AlMo3N6W2 [P3m1, trigonal] was studied in BLYP, where its density of states N(E) averaged over approximately E_F ± 0.4 eV equals 0.579 states/eV per atom.

A neutral O vacancy (V_O) in LaO3Ti [R-3c, rhombohedral] (30-atom cell) was studied in PBEsol, where its maximum displacement of a host atom from its unrelaxed position equals 0.222 angstrom.